Calculated properties

r2SCAN predicts that Ni7Ge4 (P-6m2) has a density of electronic states g(E) within roughly 0.4 eV on either side of the Fermi level of 0.525 states/eV per atom.
r2SCAN gives the (001) AuAg2Sn4 surface (C2/m) (t_film = 16.6 Å) an avg. NN distance rNN of 2.828 angstrom, an extent of the slab's atomic coordinates along the surface normal of 14.63 angstrom and a separation of the closest pair of atoms of 2.788 angstrom.
HSE06 gives the neutral point defect Nb_Mo (site 2 of 2) in a sheet of NbMo2Se6 (27 atoms/cell) (remark: doubtful: the moment doesn't fit the electron count, so bands are partly filled on this k-mesh) a calculated widest gap in the density of states around EF of 0.809 eV, a calculated occupied-unoccupied gap of 0.000 eV, a net μ_spin per cell of 3.5 Bohr magnetons and a maximum spin magnetic moment on a single atom of 0.425 Bohr magnetons.
optB86b-vdW gives a neutral Te vacancy (site 1 of 2) in Pb5HgTe6 (C2/m) (36-atom cell, from the pure elements) (remark: doubtful: it includes the strain energy of another functional's geometry) a ΔEf of 0.75 eV.
HSE06 gives ScGa3Al2N6 (P2) a strong-absorption onset (α = 10 μm⁻¹) of 4.571 eV, a R(589 nm) of 14.94 %, a RI at 589 nm of 2.260, an Im(ñ) at 589 nm of 0.000, a RI at 193 nm of 3.142 and an Im(ñ) at 193 nm of 0.914.
optPBE-vdW gives the neutral point defect H_i in CsGaP (Immm) (30 atoms/cell) a density of electronic states g(E) within roughly 0.4 eV on either side of the Fermi level of 0.184 states/eV per atom.
SevenNet-0 (machine-learned potential) predicts that the (110) TaMn2Si surface (Fm-3m) (t_film = 8.2 Å) has an E_surf of 2.18 J m⁻².
HSE06 predicts that a neutral Pt vacancy in La4PtZn3 (P4/mmm) (32-atom cell, from the pure elements) (remark: doubtful: it includes the strain energy of another functional's geometry) has a ΔEf of 2.48 eV.
HSE06 predicts that a film, in (110) orientation, of VNi (slab thickness ca. 9 Å, Miller indices {100} in the underlying cubic lattice, Pd substitution at the outermost Ni positions) has a density of electronic states g(E) within roughly 0.2 eV on either side of the Fermi level of 0.898 states/eV per atom.
PBEsol gives a (100) film of BaCoSi2 (about 10 Å thick (on the ordered crystal's own axes)) a workfunction of 3.16 eV.
r2SCAN predicts that W2Fe3P (P63/mmc) has a total magnetic moment per atom of 1.25 μB/atom.
MEAM (force field) gives MnFeCo2 (P4/mmm) a Voigt–Reuss–Hill shear modulus of 60.84 GPa, a Young's modulus (Voigt–Reuss–Hill average) of 165.6 GPa, a C11 of 332.6 GPa, a C12 of 73.89 GPa, a C13 of 187.8 GPa and a C33 of 219.1 GPa.
r2SCAN+rVV10 predicts that the neutral point defect Sb_As (site 1 of 2) in Ga4PAs2Sb (Pm) (vs. pure elements, 32 atoms/cell) (remark: doubtful: it includes the strain energy of another functional's geometry) has a ΔEf of 0.59 eV.
PBEsol gives the point defect Mo_Ta in KLa2TaO6 (R3) (1/4 substitution) a net μ_spin per cell of 1 Bohr magnetons and a maximum spin magnetic moment on a single atom of 0.491 Bohr magnetons.
r2SCAN predicts that the neutral point defect V_Sr (5-fold site) in Sr2HgP2 (Cmc2_1) (30 atoms/cell) has a maximum host-atom displacement Δr_max of 0.350 angstrom.
HSEsol predicts that the (100) surface of Fe2PdNi (I4/mmm) (3.6 Å film) has a calculated band gap of 0.00 eV.
LDA predicts that a neutral Pu vacancy (15-fold site) in PuB2C (R-3m) (24-atom cell, from the pure elements) (remark: doubtful: it includes the strain energy of another functional's geometry) has a ΔEf of 4.96 eV.
PBEsol gives V2AlN (P6_3/mmc) a B0 of 190 GPa.
PBEsol predicts that the neutral point defect Ga_i in Sr2Ag3GaAl4 (P-4m2) (30 atoms/cell) has a density of electronic states g(E) within roughly 0.4 eV on either side of the Fermi level of 0.408 states/eV per atom.
vdW-DF3-opt1 gives Pb substituting for Ti in Ba2TiNbO6 (Fm-3m) (1 in 4) a density of electronic states g(E) within roughly 0.4 eV on either side of the Fermi level of 0.124 states/eV per atom.
MGGAC predicts that Ba2V3O9 (P2_1) has a maximum spin magnetic moment on a single atom of 1.010 Bohr magnetons.
rVV10 gives a free-standing 2D crystal of MnGeSe4 (P2/m) (1 monolayer) a density of electronic states g(E) within roughly 0.2 eV on either side of the Fermi level of 0.272 states/eV per atom, a spin polarisation near the Fermi level of -22.21 % and a maximum spin magnetic moment on a single atom of 2.766 Bohr magnetons.
HSE06 predicts that BaAgI3 (C2/m) has a lattice parameter a of 15.33 angstrom, a unit cell dimension b of 10.73 angstrom, a c of 5.117 angstrom, a volumetric mass density of 4.940 g/cm³, an avg. NN distance rNN of 2.978 angstrom and an angle between the a and c axes of the conventional cell of 90.73 deg.
rVV10 predicts that the point defect Al_Sn (2-fold site) in Sn2InSbSe5 (P2_1) (1/8 substitution) (remark: doubtful) has an energy of substitution of 0.19 eV.